First-principles data

crystal  theory  remark  result
germanium diffusing across Si³⁺–O–C bridge 12 (C on a Si³⁺ site, ∠Si–O–Si = 132°) in model B of the Si(110)/SiO2 interface  HSE06 hybrid DFT  the structure didn't stay intact  formation energy (reference: atom in c-Si) 1.76 eV
Si hopping along Si²⁺-O-Si³⁺ at a Si(110)/SiO2 interface, model D (across 12: Si-O-Si 134°)  HSE06 (CP2K, on relaxed structures)  -  hopping barrier 1.30 eV
Σ19(331) coincidence site lattice (CSL) boundary of Cu  r2SCAN (VASP, on a learned potential's structure, cutoff ev: 450, mesh ang: 32)  -  GB energy 0.92 J m⁻²
a-Ti0.33Si0.67/Si (contact sample 2, dopant: Al_Si, plane 3, site 4, NN: 4 Si)  r2SCAN meta-GGA  -  added volume ΔV from the dopant -1.05 Å³; residual energy following removal of the dopant impurity 0.00014 eV; magnitude of the irreversible volume change left after dopant removal 0.43 Å³
Σ13(134) grain boundary in Mo with O at interstitial site 3, C at the roomy substitutional site and a vacancy at the tight site  PET-MAD (a learned potential)  -  E_seg per defect -1.02 eV; GB energy 1.47 J m⁻²; GB expansion eGB 1.44 Å
O2 interacting with the +2%-strained Ru(0001) slab carrying 1/2 ML of chemisorbed oxygen  r2SCAN (our DFT code, free layers: 2, k points: 12, layers: 4)  -  activation energy for O2 dissociation 0.00 eV; O2 dissociative chemisorption energy -4.08 eV; Φ before O2 adsorption 5.81 eV
S migration along Si⁴⁺–O–Al (Al substituting for Si⁴⁺) in amorphous SiO2 under -2.1% strain in charge state -1 (model B, across site 2, Si–O–Si angle 117°)  r2SCAN (CP2K, relaxed, arrangements: 3)  -  energy after the jump minus energy before -0.150 eV
P substituting for Si in atomic plane 2 of the interface between amorphous Ti0.50(Si,Ge)0.50 and Si0.5Ge0.5 (site 1, 4 Si nearest neighbours, sample 3)  HSE06 + spin-orbit coupling  -  ΔE_seg (bulk reference) -1.08 eV; electron SBH shift -0.251 eV
P hopping along Si²⁺-NH(for O)-Si³⁺ at a rough Si(001)/SiO2 interface (across 7: Si-O-Si 133°)  r2SCAN (CP2K, on a learned potential's structure)  -  hopping barrier 0 eV
insertion reaction of InBr with the H3Si–PH2 σ bond  CCSD(T) (PySCF, basis: cc-pV(T+d)Z)  -  ΔE of reaction 11.44 kJ mol⁻¹
Sb in a void of the film (site 2, with 3 Ti and 6 Si as neighbours) at a contact of amorphous Ti0.50Si0.50 on Si, wide sample 7  HSE06 + spin-orbit coupling  -  ΔE_seg (bulk reference) -0.62 eV; electron SBH shift 0.055 eV
As for Si in plane 2 (site 7, with 2 Ti and 4 Si as neighbours) at a contact of amorphous Ti0.50Si0.50 on Si, wide sample 1  HSE06 (VASP, unrelaxed, spin: True)  -  ΔE_seg (bulk reference) -0.53 eV; electron SBH shift -0.105 eV
Σ3(112) grain boundary in Mo with a vacancy at the compressed site (2-fold supercell)  r2SCAN meta-GGA  -  GB expansion eGB 0.496 Å; specific resistance AR 0.83 fΩ m²
O2 with 1/2 ML coadsorbed O on a single-layer Rh film on Ir(111)  the mean of r2SCAN and BEEF-vdW  -  activation energy for O2 dissociation 0.34 eV; O2 dissociative chemisorption energy -1.83 eV; Φ before O2 adsorption 6.39 eV
S hopping along Si²⁺-O-Si³⁺ at a Si(111)/SiO2 interface, model A (across 12: Si-O-Si 135°)  r2SCAN (VASP, on a learned potential's structure)  -  energy after the jump minus energy before 0.210 eV
atom of sulfur inserted among 1 Ti, 3 Ge and 2 Si neighbours in a void of the amorphous Ti0.50(Si,Ge)0.50 contact film on Si0.5Ge0.5 (sample no. 3, site no. 1)  r2SCAN (our DFT code, on VASP's structure)  -  ΔE_seg (bulk reference) -2.18 eV; electron SBH shift 0.064 eV
elementary B diffusion step along the Si⁰–Ge–O linkage (substitutional Ge at the Si²⁺ position) at the interface between (001)-oriented silicon and SiO2, strained by -5.0% (structural model B, entry 32, with Si–Si of 2.38 Å and Si–O–Si of 143°)  HSE06 (VASP, on relaxed structures, arrangements: 3)  -  energy after the jump minus energy before 1.49 eV
Si0.5Ge0.5 contacted by an amorphous Ti0.50(Si,Ge)0.50 film containing gallium on germanium site 3 (adjacent to 5 Ti, 1 Ge and 1 Si, sample 13)  HSE06 + spin-orbit coupling  -  ΔE_seg (bulk reference) -0.65 eV; electron SBH shift 0.045 eV
oxygen on a monolayer of Ru on Rh(111) at +1% strain  the mean of r2SCAN and BEEF-vdW  -  O adatom adsorption energy (1/4 ML) -2.94 eV; energy to exchange the top two layers with adsorbed oxygen 0.11 eV per atom
B impurity occupying Si site 5 in layer 1 of an amorphous Ti0.50Si0.50 contact to Si (1 Ti and 4 Si neighbors, wide sample 6)  r2SCAN (our DFT code, on VASP's structure)  -  ΔE_seg (bulk reference) -0.6 eV; electron SBH shift 0.099 eV
O/Ir(111) system at an applied strain of +2%  HSE06 (our DFT code)  -  O adatom adsorption energy (1/4 ML) -1.33 eV; work-function change Δφ at 1/4 monolayer 0.42 eV
B hopping along Si⁰-Si²⁺-O at a Si(110)/SiO2 interface, model E (entry 21: Si-Si 2.37 Å, Si-O-Si 134°) with charge +1  HSE06 (CP2K, on a learned potential's structure)  -  E_f (relative to the atom in c-Si and the same-charge host) 1.00 eV
O hopping along Si³⁺-O-Si³⁺ at a Si(111)/SiO2 interface, model E (across 12: Si-O-Si 128°)  HSE06 hybrid DFT  -  formation energy (reference: atom in c-Si) 4.20 eV; energy after the jump minus energy before 0.000 eV; hopping barrier 1.10 eV
departure of HCOF from (H3C)3Si-OCHF2  CCSD(T) (PySCF, basis: def2-TZVPD, threshold: 0.0001)  -  reaction barrier 1.548 eV